| Crystal | Symmetry | System | Functional | Remark | Result |
|---|---|---|---|---|---|
| PdCu<sub>4</sub> | No. 12 | - | HSE06 | - | density of electronic states g(E) within roughly 0.2 eV on either side of the Fermi level 0.243 states/eV per atom |
| VRhNiZn | No. 99 | - | SCAN+rVV10 | - | density of electronic states g(E) within roughly 0.2 eV on either side of the Fermi level 0.911 states/eV per atom; ⟨v<sub>F</sub>⟩ 2.981 10⁵ m/s |
| Sr<sub>2</sub>CuO<sub>2</sub>ClI | No. 107 | (100)-oriented surface, 4.0 Å thin film | r2SCAN | - | density of electronic states g(E) within roughly 0.2 eV on either side of the Fermi level 0.200 states/eV per atom |
| Ti6CuTe2 | P-62m | (10-10) surface, 12.2 Å film | HISS | - | density of electronic states g(E) within roughly 0.2 eV on either side of the Fermi level 0.515 states/eV per atom |
| Y<sub>4</sub>RuIr<sub>2</sub> | No. 166 | (0001)-oriented surface, 15.5 Å thin film | HSE06 | - | density of electronic states g(E) within roughly 0.2 eV on either side of the Fermi level 0.461 states/eV per atom |
| YNiCu | No. 51 | (110)-oriented surface, 9.4 Å thin film | optPBE-vdW | doubtful | density of electronic states g(E) within roughly 0.2 eV on either side of the Fermi level 0.618 states/eV per atom |
| LuIrAl | P-62m | (10-10) surface, 17.9 Å film | PBEsol | - | density of electronic states g(E) within roughly 0.2 eV on either side of the Fermi level 0.648 states/eV per atom |
| Co2PdNi | P-6m2 | (11-20) surface, 6.4 Å film | vdW-DF2 | - | density of electronic states g(E) within roughly 0.2 eV on either side of the Fermi level 1.192 states/eV per atom; electron spin polarization in an energy window around E<sub>F</sub> -73.83 %; largest local magnetic moment (spin contribution) 1.934 μB |